DFT results

1. Ir(111)-(2×2)-O (θ = 1/4, fcc sites), surface Ir atom (bonded to O and 9 Ir, and to Ga of the adsorbate; 1.2 Å below the adsorbate-free surface's top heavy atom; one of 2 alike) beside reacted GaCl3 (split into Cl2Ga (on Ir) and Cl (on Ir)), at a coverage of 0.98/nm²: RPBE ΔSCF on r2SCAN+rVV10 geometries (remark: its lab check passed, but had no case like this; other products may be lower) E_B(Ir 4f7/2) (E_F = 0, calibrated to one experimental line) 60.65 eV, Ir 4f7/2 binding energy shift relative to the substrate peak -0.15 eV